Computed values

H1 Mo1 O2 (Pmn21) was studied in r²SCAN+U, with HSE06's ε∞, where its highest optical phonon frequency for q → 0 including the nonanalytic term equals 2575 1/cm.
Within r²SCAN+U, with HSE06's ε∞, LaGdCuTiO6 (P21) is found to have a highest optical phonon frequency for q → 0 including the nonanalytic term of 749 1/cm and a highest principal index of refraction of 2.25.
Within r²SCAN+U, with HSE06's ε∞, Np1 O6 W1 (P4) is found to have a highest optical phonon frequency for q → 0 including the nonanalytic term of 957 1/cm and a highest principal index of refraction of 2.36.
In1 O4 W1 (Cmmm) was studied in r²SCAN+U, with HSE06's ε∞, where its highest optical phonon frequency for q → 0 including the nonanalytic term equals 843 1/cm and its birefringence in the static limit equals 2.43.
Within r²SCAN+U, with HSE06's ε∞, FeTiTaO6 (P42nm) is found to have a highest optical phonon frequency for q → 0 including the nonanalytic term of 841 1/cm and a highest principal index of refraction of 2.45.
Within r²SCAN+U, with HSE06's ε∞, O6 Ti1 V2 (P42/mnm) is found to have a highest optical phonon frequency for q → 0 including the nonanalytic term of 880 1/cm and a highest principal index of refraction of 2.68.
Within r²SCAN+U, with HSE06's ε∞, FeVO4 (C2/m) is found to have a highest optical phonon frequency for q → 0 including the nonanalytic term of 1043 1/cm and a highest principal index of refraction of 2.48.
Within r²SCAN+U, with HSE06's ε∞, Bi1 Co1 O5 P1 (P21/c) is found to have a highest optical phonon frequency for q → 0 including the nonanalytic term of 1117 1/cm and a highest principal index of refraction of 1.94.
Within r²SCAN+rVV10, with HSE06's ε∞, Cr1 Cu1 S2 (P63mc) is found to have a highest optical phonon frequency for q → 0 including the nonanalytic term of 409 1/cm.
Within r²SCAN+rVV10, ZrMo2O8 (C2/m) is found to have a highest optical phonon frequency for q → 0 including the nonanalytic term of 992 1/cm and an out-of-plane static dielectric constant of 13.12.
Within r²SCAN+U, with HSE06's ε∞, Mn1 O6 V2 (Pbcn) is found to have a highest optical phonon frequency for q → 0 including the nonanalytic term of 900 1/cm and a highest principal index of refraction of 2.68.
Co1 Ge1 Nb2 O8 (C2/m) was studied in r²SCAN+U, with HSE06's ε∞, where its highest optical phonon frequency for q → 0 including the nonanalytic term equals 845 1/cm and its birefringence in the static limit equals 4.04.
Na1 O3 Ru1 (Pnma) was studied in r²SCAN, with HSE06's ε∞, where its highest optical phonon frequency for q → 0 including the nonanalytic term equals 814 1/cm and its highest principal index of refraction equals 3.39.
Within r²SCAN+U, with HSE06's ε∞, Co1 O8 Ta2 Ti1 (Immm) is found to have a highest optical phonon frequency for q → 0 including the nonanalytic term of 848 1/cm.
Within r²SCAN, with HSE06's ε∞, Ca1 Mg1 Mn2 O4 (R-3m) is found to have a highest optical phonon frequency for q → 0 including the nonanalytic term of 615 1/cm.
Within r²SCAN, with HSE06's ε∞, Gd2 Hf4 O11 (Cm) is found to have a highest optical phonon frequency for q → 0 including the nonanalytic term of 737 1/cm.
Li2CuTiO4 (C2/m) was studied in r²SCAN+U, with HSE06's ε∞, where its highest optical phonon frequency for q → 0 including the nonanalytic term equals 743 1/cm and its birefringence in the static limit equals 6.01.
Within r²SCAN, with HSE06's ε∞, Gd6 O12 W1 (R-3) is found to have a highest optical phonon frequency for q → 0 including the nonanalytic term of 784 1/cm.
perovskite-type CdVO3 was studied in r²SCAN+U, with HSE06's ε∞, where its highest optical phonon frequency for q → 0 including the nonanalytic term equals 800 1/cm and its highest principal index of refraction equals 2.61.
Within r²SCAN+U, with HSE06's ε∞, calcite-type FeBO3 is found to have a highest optical phonon frequency for q → 0 including the nonanalytic term of 1377 1/cm.
Li1 O3 Ru1 (R3c) was studied in r²SCAN, with HSE06's ε∞, where its highest optical phonon frequency for q → 0 including the nonanalytic term equals 806 1/cm and its highest principal index of refraction equals 3.60.
Within r²SCAN+U, with HSE06's ε∞, Mg1 Ni1 O2 (P4/mmm) is found to have a highest optical phonon frequency for q → 0 including the nonanalytic term of 663 1/cm.
Fe1 O3 Sm1 (R3c) was studied in r²SCAN+U, with HSE06's ε∞, where its highest optical phonon frequency for q → 0 including the nonanalytic term equals 689 1/cm.
Li1 Ni1 O2 (Pmmn) was studied in r²SCAN+U, with HSE06's ε∞, where its highest optical phonon frequency for q → 0 including the nonanalytic term equals 727 1/cm.